Compound & Space group & System & Functional & Remark & Largest shift of a host atom [Å] \\
\hline
MgSnFeF$_{6}$ & C2, no. 5 & neutral interstitial oxygen (O$_{i}$), periodic cell with 27 atoms & r2SCAN meta-GGA & - & 2.983 \\
Hf2Nb2WC5 & R3m & neutral O interstitial, 40-atom cell & r2SCAN meta-GGA & - & 0.284 \\
YAlGe$_{2}$O$_{7}$ & C2, no. 5 & neutral oxygen self-interstitial (O$_{i}$), periodic cell with 33 atoms & HSE06 hybrid DFT & - & 0.998 \\
ordered Hf$_{0.875}$Ti$_{0.125}$C & P4/mmm, no. 123 & neutral interstitial oxygen (O$_{i}$), periodic cell with 32 atoms & r2SCAN meta-GGA & - & 0.312 \\
CaMg$_{2}$Cu$_{2}$ & C2/m, no. 12 & neutral interstitial boron (B$_{i}$), periodic cell with 45 atoms & r2SCAN meta-GGA & - & 2.130 \\
defect chalcopyrite HgGa2S4 & I-4 & neutral S interstitial, 35-atom cell & r2SCAN meta-GGA & - & 0.760 \\
Pd$_{7}$Cu$_{3}$ & C2/m, no. 12 & neutral interstitial hydrogen (H$_{i}$), periodic cell with 30 atoms & r2SCAN meta-GGA & - & 0.030 \\
Ca$_{2}$BN & C2/m, no. 12 & neutral calcium self-interstitial (Ca$_{i}$), periodic cell with 24 atoms & r2SCAN meta-GGA & doubtful: a label or description may not fit the structure that was computed & 2.104 \\
Y3ZrO & Pm-3m & neutral Y interstitial, 40-atom cell & r2SCAN meta-GGA & - & 1.886 \\
Ag2PbMnCl6 & R-3 & neutral Cl interstitial, 30-atom cell & r2SCAN meta-GGA & - & 2.429 \\
Y$_{8}$Ni & P$\bar{6}$2m, no. 189 & neutral yttrium self-interstitial (Y$_{i}$), periodic cell with 27 atoms & r2SCAN meta-GGA & - & 1.165 \\
YPd$_{3}$Au$_{4}$ & C2/m, no. 12 & neutral yttrium self-interstitial (Y$_{i}$), periodic cell with 32 atoms & r2SCAN meta-GGA & doubtful: a label or description may not fit the structure that was computed & 2.647 \\
ZrTiGe4O12 & C2 & neutral Li interstitial, 36-atom cell & r2SCAN meta-GGA & - & 0.343 \\
Sr$_{2}$Mg$_{5}$In$_{3}$ & P$\bar{4}$m2, no. 115 & neutral strontium self-interstitial (Sr$_{i}$), periodic cell with 30 atoms & r2SCAN meta-GGA & - & 3.658 \\
VRuMo$_{2}$O$_{10}$ & P4, no. 75 & neutral interstitial boron (B$_{i}$), periodic cell with 28 atoms & DFT (PBEsol) & - & 1.458 \\
NiSO4 & Cmcm & neutral O interstitial, 48-atom cell & r2SCAN meta-GGA & not the ground state & 0.840 \\
NpAs2 & P4/nmm & neutral As interstitial, 24-atom cell & DFT (PBEsol) & - & 0.194 \\
BaMnS2O8 & R-3 & neutral Cu interstitial, 36-atom cell & HSE06 hybrid DFT & - & 0.548 \\
CuSn$_{2}$S$_{4}$ & Fd$\bar{3}$m, no. 227 & neutral sulfur monovacancy (V$_{S}$), periodic cell with 28 atoms & r2SCAN meta-GGA & - & 0.502 \\
Pd$_{3}$Al & P4/mbm, no. 127 & neutral interstitial hydrogen (H$_{i}$), periodic cell with 32 atoms & DFT (PBEsol) & - & 0.177 \\
Hf3ZrC2Te2 & P3m1 & neutral N interstitial, 32-atom cell & r2SCAN meta-GGA & - & 0.167 \\
potassium tetrafluorobromate(III) & I4/mcm, no. 140 & neutral fluorine self-interstitial (F$_{i}$), periodic cell with 24 atoms & r2SCAN meta-GGA & - & 0.289 \\
ordered WSe$_{0.5}$Te$_{1.5}$ & P$\bar{3}$m1, no. 164 & neutral tellurium self-interstitial (Te$_{i}$), periodic cell with 48 atoms & r2SCAN+rVV10 & doubtful: a label or description may not fit the structure that was computed & 1.736 \\
RbMgBiCl$_{6}$ & P312, no. 149 & neutral interstitial argon (Ar$_{i}$), periodic cell with 27 atoms & r2SCAN meta-GGA & - & 0.699 \\